Formula & Symmetry & Case & Functional & Remark & Surface formation energy [J/m^2] \\
\hline
Mo2Sb3 & C2/m & (100) surface, 11.8 Å film & DFT-LDA & doubtful: it includes the strain energy of another functional's geometry & 0.9 \\
CsAuSe3 & C2/c & (001) surface, 10.6 Å film & r²SCAN & - & 0.1 \\
AlGa$_2$P$_2$Sb(010) & Imm2, orthorhombic & slab thickness = 12.0 Å & HSE & - & 0.8 \\
GaPd$_2$Ba(11$\bar{2}$0) & R$\bar{3}$m, rhombohedral & slab thickness = 8.8 Å & DFT-LDA & doubtful: it includes the strain energy of another functional's geometry & 1.0 \\
W$_4$TaTi$_3$(100) & Cmm2, orthorhombic & slab thickness = 6.3 Å & HSE & doubtful: it includes the strain energy of another functional's geometry & 3.1 \\
SrRh2 & P63/mmc & (10-10) surface, 14.0 Å film & r²SCAN+SOC & doubtful: it includes the strain energy of another functional's geometry & 1.1 \\
Mo3Cr4 & I4/mmm & (110) surface, 4.2 Å film & GGA-PBEsol & - & 3.0 \\
ZnPd$_2$Ta(110) & P4/mmm, tetragonal & slab thickness = 4.0 Å & mBEEF & doubtful: it includes the strain energy of another functional's geometry & 1.9 \\
AgCo$_2$(10$\bar{1}$0) & P$\bar{3}$m1, trigonal & slab thickness = 6.8 Å & r²SCAN & - & 1.3 \\
CrW$_3$B$_4$(100) & Imm2, orthorhombic & slab thickness = 7.7 Å & HSE & doubtful: it includes the strain energy of another functional's geometry & 4.0 \\
Co$_3$La$_3$Sb(0001) & P6$_3$/m, hexagonal & slab thickness = 8.5 Å & GGA-PBEsol & - & 1.0 \\
Pd$_4$Ti(110) & I4/m, tetragonal & slab thickness = 4.4 Å & vdW-DF-cx & doubtful: it includes the strain energy of another functional's geometry & 2.3 \\
Ag2Si2Tb & I4/mmm & (100) surface, 4.1 Å film & PBEsol+SOC & - & 1.4 \\
HNiOCl(010) & R3m, rhombohedral & slab thickness = 6.5 Å & SevenNet-l3i5 (machine-learned potential) & - & 0.5 \\
Ir2Pt & P-3m1 & (0001) surface, 6.7 Å film & GGA-PBEsol & - & 3.0 \\
NiTiGe(010) & Pnma, orthorhombic & slab thickness = 5.6 Å & MACE-MPA-0 (machine-learned potential) & - & 2.0 \\
AlCaSiH(11$\bar{2}$0) & P3m1, trigonal & slab thickness = 6.2 Å & PET-MAD-S 1.6 (machine-learned potential) & - & 1.1 \\
Mg$_2$BN$_2$Br(001) & C2/c, monoclinic & slab thickness = 12.2 Å & r²SCAN & - & 0.6 \\
AlRu$_4$Nb$_3$(110) & P4/mmm, tetragonal & slab thickness = 4.3 Å & r²SCAN & - & 2.2 \\
BaCaHgBi2 & Cmc21 & (110) surface, 9.4 Å film & GGA-PBEsol & - & 0.6 \\
In4AlP2As3 & Cm & (010) surface, 6.3 Å film & GGA-PBEsol & - & 0.7 \\
AlAuScLi(110) & F$\bar{4}$3m, cubic & slab thickness = 6.8 Å & PET-OMat-S (machine-learned potential) & - & 1.2 \\
InRh$_5$Ta$_4$(110) & P4/mmm, tetragonal & slab thickness = 8.1 Å & r²SCAN & - & 2.4 \\
HgCd$_3$O$_4$(010) & Pmn2$_1$, orthorhombic & slab thickness = 12.7 Å & r²SCAN+D3(BJ)-ATM & - & 0.9 \\
AuCuCs$_2$Cl$_2$Br$_4$(100) & I4/mmm, tetragonal & slab thickness = 7.5 Å & r²SCAN+D3(BJ)+SOC & - & 0.2 \\
HgAs$_2$(10$\bar{1}$1) & P$\bar{3}$m1, trigonal & slab thickness = 8.4 Å & GGA-PBEsol & - & 0.5 \\
CuZr$_2$Si$_4$(001) & Cmcm, orthorhombic & slab thickness = 7.3 Å & GGA-PBEsol & - & 2.0 \\
Cd$_2$Rb$_2$SSe$_2$(110) & C2/m, monoclinic & slab thickness = 4.1 Å & r²SCAN & - & 0.3 \\
GaTi(001) & I4$_1$/amd, tetragonal & slab thickness = 9.6 Å & CHGNet 0.3.0 (machine-learned potential) & - & 1.1 \\
HfSr$_2$Te$_4$(010) & Pbam, orthorhombic & slab thickness = 6.6 Å & DFT-LDA & doubtful: it includes the strain energy of another functional's geometry & 0.6 \\
Cu$_2$BaSi(11$\bar{2}$0) & P6$_3$/mmc, hexagonal & slab thickness = 10.3 Å & MACE-MPA-0 (machine-learned potential) & - & 0.8 \\
SnGaAu$_2$La(100) & P4/nmm, tetragonal & slab thickness = 6.8 Å & optB88-vdW & doubtful: it includes the strain energy of another functional's geometry & 1.1 \\